{"formula": "Si–H bond of SiH2(GeH3)–H, a SiGe cluster model, cleaved by acid hydrolysis with H3O⁺ in water", "case": "3 further explicit waters, etchant at 1 mol/L, direct path with no adduct", "xc": "ωB97M-V/SMD//B3LYP-D4", "remark": "this method missed its lab check; probably too high, as the hydronium must stay beside the bond", "G_rel of the reactant complex (RC) at 25 °C, with the infinitely separated reactants set to zero [kJ mol⁻¹]": 32.9, "ΔG_TS relative to the free reactants at 25 °C (Si–O formed, Si–H broken, 3 H transferred) [kJ mol⁻¹]": 132.7, "free energy of the product complex with respect to the isolated reactants at 25 °C [kJ mol⁻¹]": -11.4}
{"formula": "aqueous cleavage of the Si-O bond of Si(OH)2-O in the ring Si(OH)2O(SiH2O)4 (a cluster model of SiO2) by HF with HCl", "case": "3 further explicit waters, etchant at 1 mol/L, its parts already together, associative path", "xc": "ωB97M-V/SMD//B3LYP-D4", "remark": "this method missed its lab check", "G_rel of the reactant complex (RC) at 25 °C, with the infinitely separated reactants set to zero [kJ mol⁻¹]": 14.9, "relative Gibbs energy of TS1 (Si-F bond forming and H transfer, 25 °C, separated reactants taken as zero) [kJ mol⁻¹]": 55.8, "ΔG for forming the first intermediate, an adduct, from the separate reactants at 25 °C [kJ mol⁻¹]": 42.6, "Gibbs energy ΔG of the 2nd intermediate (addition complex) relative to the infinitely separated reactants at 25 °C [kJ mol⁻¹]": 33.0, "G(TS3, Si-O breaking) − ΣG(isolated reactants) at 25 °C [kJ mol⁻¹]": 36.1, "free energy of the product complex with respect to the isolated reactants at 25 °C [kJ mol⁻¹]": 0.8}